First-principles data

AlB3P2As2 (11-20) surface (No. 160), 8.5 Å thick film by GGA-PBEsol -> electron affinity χ 4.80 eV